rhombohedral HInS2 (space group R3m) by PBEsol+D3(BJ) → formation energy -0.60 eV/atom
CSe (space group Pnma), at 1.5 GPa by DD-r2SCANH → computed band-gap energy 3.26 eV